- initially clean β-Si₃N₄(101̄0) surface with 2 N replaced by 3 O at each of 3.0 sites per nm², simulation cell with a 1.32 nm² cross-section parallel to the surface: r2SCAN+rVV10 (remark: a rebuilt layer, which a real surface needn't reach; this coverage is unstable against its neighbours, or a lower structure was missed) number of broken back bonds in the cell 3
- Sc-doped wurtzite GaN with Sc on 8.33% of cation sites, (0001) film, εxx = εyy = +3%, single SQS cell (Ga₄₄Sc₄N₄₈), lowest unconstrained switching pathway found, 48 f.u. switched: r2SCAN+rVV10 volume per cation site (at the transition state) 24.30 Å³, c/a ratio (at the transition state) 1.559, calculated band gap (at the transition state) 1.97 eV
- clean (0001) face of Al₂O₃ in the alpha phase, surface Al atom (bonded to 5 O; 1.1 Å below the adsorbate-free surface's top heavy atom; one of 2 alike) beside reacted NF3 (split into NO (with O from the slab, with no bond to the surface) and 3 × F (on Al)), 0.73 nm⁻² coverage: HSE06 ΔSCF on r2SCAN+rVV10 geometries (remark: its lab check passed, but had no case like this; its calibration, in a metal, may not carry over; other products may be lower) core-level Al 2p3/2 binding energy (from the vacuum level of the adsorbate-free surface, calibrated to one measured line) 78.70 eV
- gas-phase reaction ReCp(CO)2(NCMe) → ReCp(CO)(NCMe) + CO, NCMe: acetonitrile: r2SCAN-D4//PBE0-D3(BJ) (remark: not checked against measurements; a ground state's spin is unsure) bond dissociation enthalpy at 298 K 300.9 kJ/mol
- the gas-phase abstraction AlH(CH3)2 + Cl → AlH(CH2)(CH3) + HCl: transition-state theory with Eckart tunneling on r2SCAN-D4//ωB97X-D3(BJ) (remark: in ωB97M-V at 300 °C it's limited by collisions, so only an upper bound; overstated, as the saddle lies below the reactants; the pair may be trapped as a complex) log10 of the rate constant in cm³ molecule⁻¹ s⁻¹ (100 °C, high-pressure limit) -9.3, log10 of the rate constant in cm³ molecule⁻¹ s⁻¹ (200 °C, high-pressure limit) -9.3, log10 of the rate constant in cm³ molecule⁻¹ s⁻¹ (300 °C, high-pressure limit) -9.2, log10 of the rate constant in cm³ molecule⁻¹ s⁻¹ (400 °C, high-pressure limit) -9.2
- the gas-phase dissociation HiPr-fmd⁺ → (CH3)2CHNCHNH⁺ (rearranged) + iPr, parent molecule: N,N'-diisopropylformamidine: ωB97M-V//ωB97X-D3(BJ) (remark: not checked against measurements) dissociation energy at 0 K 1.34 eV
- Ru(tmm)(CO)3 adsorbed on Ru(0001) precovered with 7.5 NH per nm², 1.59 nm² cell, tmm: trimethylenemethane: RPBE//rev-vdW-DF2 (remark: the same calculation in rev-vdW-DF2 missed its lab check on clean surfaces; an adsorbed state may be short-lived) change in adsorption energy from the clean surface (positive if weaker) 1.39 eV
- amorphous SiO2 on amorphous InGaZnO4, mean line of the regular O atoms inside the amorphous InGaZnO4 in a stack: PBEsol on HSE06 geometries (remark: one small model of the interface) standard deviation over atoms of the initial-state O 1s shift 0.29 eV
- the gas-phase ion-pair formation e⁻ + SOCl2 → SOCl⁺ + Cl⁻ + e⁻: ωB97M-V//ωB97X-D3(BJ) (remark: not checked against measurements) thermochemical threshold energy at 0 K 8.08 eV
- F-loss channel forming YF⁻ in DEA to gaseous YF₂: ωB97M-V//ωB97X-D3(BJ) (remark: not checked against measurements) thermochemical threshold energy at 0 K 6.07 eV
- gas-phase dissociative ionization e⁻ + 1-C6H12 → CH3CH2CH2CHCHCH2 + H⁺ + 2 e⁻, parent molecule: 1-hexene: r2SCAN-D4//ωB97X-D3(BJ) thermochemical threshold energy at 0 K 16.87 eV
- adsorbed Al(CH₃)₃ on NiAl(110) (mixed Al/Ni termination, Cl precoverage 7.5 nm⁻²), 0.94 nm² of surface per periodic cell: rev-vdW-DF2 (remark: a rough estimate, and no saddle) energy to press the molecule through the layer, relative to the gas 0.15 eV
- clean monoclinic HfO₂(1̄11) slab, Cl atom (in Cl4Si2; bonded to Si, and to Hf of the surface; one of 2 alike) of reacted Si2Cl6 (split into Cl4Si2 (on Hf and O) and 2 × Cl (on Hf)), 0.76 nm⁻² coverage: r2SCAN on r2SCAN+rVV10 geometries (remark: other products may be lower) Bader charge of Cl (ground state) -0.72 e, Bader charge of Cl (with the core hole, counting its charge) 0.01 e, adsorbate's gain of Bader electrons with the core hole (which overstates the charge transfer) 0.17
- the aqueous oxidation of the Ge-H bond of Ge(GeH3)3-H (a cluster model of germanium) by H2O2, 3 further explicit waters, etchant at 1 mol/L, one-step oxidation: r2SCAN-D4/SMD//B3LYP-D4 (remark: this method missed its lab check) Gibbs energy of the reactant complex relative to the separated reactants (25 °C) 28.1 kJ/mol, Gibbs energy of the transition state relative to the separated reactants (Ge-O forms, H-O forms, Ge-H breaks, O-O breaks and 4 H transfers, 25 °C) 79.2 kJ/mol, Gibbs energy of the product complex relative to the separated reactants (25 °C) -334.3 kJ/mol
- SiO₂/4H-SiC(11̄00) interface, C atom (bonded to 1 O at 1.53 Å and 3 Si at 1.89 to 1.92 Å; 2.2 Å from the defect's centre; 1.1 Å into the 4H-SiC from the interface) at interstitial H (charge +1; 0.5 Å into the amorphous SiO2 from the interface) in a stack: r2SCAN ΔSCF on HSE06 geometries (remark: atoms' shifts narrowly missed their lab check; one small model of the interface) core-level C 1s binding-energy shift (relative to the mean line inside the 4H-SiC without the defect) 2.67 eV
- SiH3SiH2 adsorbed on Ni/Si-terminated NiSi(111) precovered with 1.9 acac per nm², 1.54 nm² cell, acac: acetylacetonate: RPBE//rev-vdW-DF2 (remark: the same calculation in rev-vdW-DF2 missed its lab check on clean surfaces; the clean surface's cell may differ in width) change in adsorption energy from the clean surface (positive if weaker) 0.41 eV
- an isolated pair of neutral Mg and Cl atoms, lowest electronic state found, head-on collision, by centre-of-mass energy: scalar-relativistic MP2 (remark: not checked against measurements) distance of closest approach (at 1 eV) 1.630 Å, distance of closest approach (at 3 eV) 1.558 Å, distance of closest approach (at 10 eV) 1.401 Å, distance of closest approach (at 30 eV) 1.171 Å, distance of closest approach (at 100 eV) 0.846 Å, distance of closest approach (at 300 eV) 0.609 Å
- adsorbed SiCl₄ on a dried amorphous SiO₂ surface having strained, exposed Si atoms and 1.4 free OH groups per nm², coverage 0.69 per nm², reacted: split into SiCl3 (on O) and Cl (on Si), 1 Si-Cl bond opened: rev-vdW-DF2//r2SCAN+rVV10 (remark: the same calculation in r2SCAN+rVV10 missed its lab check; one small patch, and a learned potential made the glass; the surface is metastable, as it has a lower form; other products may be lower) reactive adsorption energy from the gas (negative if exothermic) -2.95 eV
- Mo [Im-3m], Sc on Mo's site at the 1/2⟨111⟩ edge dislocation, Burgers vector 1/2⟨111⟩, line along ⟨112⟩, glide plane (110), one defect per 7.7 Å of line: RPBE on PBEsol geometries (remark: the same calculation in r2SCAN missed its lab check in other metals) binding energy to the dislocation (positive if they attract) 0.84 eV
- gas-phase dissociative electron attachment e⁻ + Hf(MeCp)2 → Hf(MeCp)⁻ + MeCp: ωB97M-V//ωB97X-D3(BJ) (remark: not checked against measurements; a ground state's spin is unsure) thermochemical threshold energy at 0 K 4.24 eV
- Si2=N• dangling bond near the Si₂N₂O/Si(001) interface, 4.6 Å into the amorphous Si2N2O from interface 1, total charge 0, reaction: N-H + H′2 → N-H′ + HH′: RPBE (remark: one path at one site in one model; more than one step, with one saddle converged; not checked against measurements) forward barrier 1.54 eV, reverse barrier 1.54 eV
- the reaction CpH* → (Cp)* + H* on Ru/Si-terminated CsCl-type RuSi(110): rev-vdW-DF2 C-H distance in the transition state (breaking bond) 1.65 Å, magnitude of the transition state's imaginary frequency (rigid slab) 520 cm-1, net Bader charge on the adsorbate in the transition state -0.30 e, zero-point correction to the forward barrier -0.18 eV
- In2O3 (Ia-3) with Hf on 3.12% of the In sites (9.5×10²⁰ cm⁻³), periodic array of neutral dopants, site beside 6 O, at the undoped r2SCAN lattice, site symmetry 2, no spin-orbit coupling: r2SCAN meta-GGA (remark: the same calculation in HSE06 missed its lab check; another form is close in energy, and other methods may prefer it) Fermi level above the valence band edge 2.893 eV, rise of the absorption edge 1.259 eV, optical effective mass of the electrons 0.398 m_e, unscreened plasma energy 1.82 eV
- SiO₂ on Si₀.₇₅Ge₀.₂₅(001) pseudomorphic to Si, O atom (bonded to 2 Si at 1.60 to 1.61 Å with an angle of 146°; 3.8 Å from the defect's centre; 5.6 Å into the amorphous SiO2 from the interface) at interstitial H (charge -1; 4.3 Å into the amorphous SiO2 from the interface) in a stack: HSE06 ΔSCF (remark: atoms' shifts narrowly missed their lab check; one small model of the interface; the alloy is an ordered stand-in) core-level O 1s binding-energy shift (relative to the mean line inside the amorphous SiO2 without the defect) -0.55 eV